Calculated properties

low-cristobalite SiO2(101) with 4.9 single silanol groups per square nanometre, reaction O-Cr(acac)2* + H2O → O-Cr(OH)(acac)* + Hacac (co-reactant's ligand exchange; following O-H* + Cr(acac)3 → O-Cr(acac)2* + Hacac; the grafted Cr is bonded to one O and one OH of the surface), 1.63 nm² supercell; r2SCAN+rVV10 (remark: the saddle may be that of another motion); d(Cr–O) at the TS (bond formed): 1.95 Å; TS bond distance H-O, shorter of the two bonds formed in the reaction: 0.98 Å; TS bond distance H-O, longer of the two bonds formed in the reaction: 1.02 Å; TS bond length of the shorter of the two O–H bonds that are cleaved: 1.51 Å; TS bond length of the longer of the two O–H bonds that are cleaved: 2.87 Å; TS bond length of the shorter of the two Cr–O bonds that are cleaved: 1.99 Å